Computed values

[r2SCAN+U] La2NiIrO6 (P21/c): pressure derivative of the band gap = -7.9 meV/GPa, calculated change in band gap per unit volumetric strain = 1.35 eV, calculated direct-gap volume deformation potential aV = 0.98 eV, volume scaling exponent of the magnetic moment = 0.28, bulk modulus −V(∂P/∂V) = 170 GPa
[r2SCAN+rVV10] C3H2K2O5 (P21/c, No. 14): pressure derivative of the band gap = 5.4 meV/GPa, calculated change in band gap per unit volumetric strain = -0.16 eV, calculated direct-gap volume deformation potential aV = -0.28 eV, bulk modulus −V(∂P/∂V) = 29.6 GPa
[r2SCAN+rVV10] Ba2Ag2TeSe2 (C2/m, No. 12): pressure derivative of the band gap = 35.3 meV/GPa, calculated change in band gap per unit volumetric strain = -1.39 eV, calculated direct-gap volume deformation potential aV = -1.39 eV, bulk modulus −V(∂P/∂V) = 39.4 GPa
[r2SCAN+rVV10] C8H10K4O13 (C2): pressure derivative of the band gap = -31.1 meV/GPa, calculated change in band gap per unit volumetric strain = 0.87 eV, calculated direct-gap volume deformation potential aV = 0.62 eV, bulk modulus −V(∂P/∂V) = 28.0 GPa
[r2SCAN+rVV10] C12H8O10P2W2 (P-1): pressure derivative of the band gap = -84.8 meV/GPa, calculated change in band gap per unit volumetric strain = 0.90 eV, calculated direct-gap volume deformation potential aV = 0.17 eV, bulk modulus −V(∂P/∂V) = 10.6 GPa
[r2SCAN+U] MgFeO(PO4) (Cc): pressure derivative of the band gap = -9.8 meV/GPa, calculated change in band gap per unit volumetric strain = 1.16 eV, calculated direct-gap volume deformation potential aV = 1.28 eV, volume scaling exponent of the magnetic moment = 0.06, bulk modulus −V(∂P/∂V) = 118 GPa
[r2SCAN] Mg2HfO4 (Fd-3m, No. 227): pressure derivative of the band gap = 32.5 meV/GPa, calculated change in band gap per unit volumetric strain = -5.13 eV, calculated direct-gap volume deformation potential aV = -6.24 eV, bulk modulus −V(∂P/∂V) = 158 GPa
[r2SCAN] CuInF5 (C2/c, No. 15): pressure derivative of the band gap = -11.3 meV/GPa, calculated change in band gap per unit volumetric strain = 0.84 eV, calculated direct-gap volume deformation potential aV = 0.76 eV, volume scaling exponent of the magnetic moment = 0.03, bulk modulus −V(∂P/∂V) = 74.7 GPa
[r2SCAN] Cu2InF6 (Pnnm, No. 58): pressure derivative of the band gap = -0.9 meV/GPa, calculated change in band gap per unit volumetric strain = 0.03 eV, calculated direct-gap volume deformation potential aV = 0.29 eV, volume scaling exponent of the magnetic moment = 0.05, bulk modulus −V(∂P/∂V) = 29.1 GPa
[r2SCAN+rVV10] C4H6N2O7SSr (P-1, No. 2): pressure derivative of the band gap = 8.9 meV/GPa, calculated change in band gap per unit volumetric strain = -0.25 eV, calculated direct-gap volume deformation potential aV = -0.33 eV, bulk modulus −V(∂P/∂V) = 27.8 GPa
[r2SCAN+rVV10] SiCH2Cl3 (P21/c): pressure derivative of the band gap = 69.4 meV/GPa, calculated change in band gap per unit volumetric strain = -0.64 eV, calculated direct-gap volume deformation potential aV = -0.96 eV, bulk modulus −V(∂P/∂V) = 9.2 GPa
[r2SCAN] ZrAuIn (F-43m, No. 216): pressure derivative of the band gap = 5.9 meV/GPa, calculated change in band gap per unit volumetric strain = -0.70 eV, calculated direct-gap volume deformation potential aV = -0.47 eV, bulk modulus −V(∂P/∂V) = 119 GPa
[r2SCAN] DyCuW2O8 (P-1, No. 2) (remark: 4f levels left out): pressure derivative of the band gap = -43.9 meV/GPa, calculated change in band gap per unit volumetric strain = 3.81 eV, bulk modulus −V(∂P/∂V) = 86.9 GPa
[r2SCAN] Na5YMo4O16 (I41/a, No. 88): pressure derivative of the band gap = -1.3 meV/GPa, calculated change in band gap per unit volumetric strain = 0.07 eV, calculated direct-gap volume deformation potential aV = 0.07 eV, bulk modulus −V(∂P/∂V) = 56.1 GPa
[r2SCAN+rVV10] CdI2-type magnesium dichloride: pressure derivative of the band gap = -2.9 meV/GPa, calculated change in band gap per unit volumetric strain = 0.06 eV, calculated direct-gap volume deformation potential aV = 0.06 eV, bulk modulus −V(∂P/∂V) = 19.4 GPa
[r2SCAN] MnSc2Se4 (C2/m, No. 12): pressure derivative of the band gap = -64.5 meV/GPa, calculated change in band gap per unit volumetric strain = 3.59 eV, calculated direct-gap volume deformation potential aV = 3.59 eV, volume scaling exponent of the magnetic moment = 0.12, bulk modulus −V(∂P/∂V) = 55.6 GPa
[r2SCAN] monopotassium phosphoramidate (KPO3NH3) (P21/c, No. 14): pressure derivative of the band gap = 111 meV/GPa, calculated change in band gap per unit volumetric strain = -3.54 eV, calculated direct-gap volume deformation potential aV = -3.71 eV, bulk modulus −V(∂P/∂V) = 32.0 GPa
[r2SCAN] BaAuF6 (P-1, No. 2): pressure derivative of the band gap = 2.6 meV/GPa, calculated change in band gap per unit volumetric strain = -0.10 eV, calculated direct-gap volume deformation potential aV = 0.04 eV, volume scaling exponent of the magnetic moment = -0.04, bulk modulus −V(∂P/∂V) = 40.2 GPa
[r2SCAN] BaSrPdF6 (Aea2, No. 41): pressure derivative of the band gap = 8.8 meV/GPa, calculated change in band gap per unit volumetric strain = -0.57 eV, calculated direct-gap volume deformation potential aV = -0.44 eV, bulk modulus −V(∂P/∂V) = 64.9 GPa
[r2SCAN+rVV10] RbTmS2 (R-3m, No. 166) (remark: 4f levels left out): pressure derivative of the band gap = -46.5 meV/GPa, calculated change in band gap per unit volumetric strain = 2.39 eV, bulk modulus −V(∂P/∂V) = 51.4 GPa
[r2SCAN] rhombohedral K2LiAlF6 (R-3m): pressure derivative of the band gap = 140 meV/GPa, calculated change in band gap per unit volumetric strain = -7.30 eV, calculated direct-gap volume deformation potential aV = -7.30 eV, bulk modulus −V(∂P/∂V) = 52.1 GPa
[r2SCAN] Ba2PrSbO6 (Fm-3m, No. 225) (remark: 4f levels left out): pressure derivative of the band gap = 80.0 meV/GPa, calculated change in band gap per unit volumetric strain = -10.8 eV, calculated direct-gap volume deformation potential aV = -10.8 eV, bulk modulus −V(∂P/∂V) = 135 GPa
[r2SCAN+U] CuFeV2O7 (C2, No. 5): pressure derivative of the band gap = 2.6 meV/GPa, calculated change in band gap per unit volumetric strain = -0.28 eV, calculated direct-gap volume deformation potential aV = -0.33 eV, volume scaling exponent of the magnetic moment = -0.04, bulk modulus −V(∂P/∂V) = 109 GPa
[r2SCAN+rVV10] BaAuSbTe3 (P21/m): pressure derivative of the band gap = 56.2 meV/GPa, calculated change in band gap per unit volumetric strain = -1.92 eV, calculated direct-gap volume deformation potential aV = -2.78 eV, bulk modulus −V(∂P/∂V) = 34.2 GPa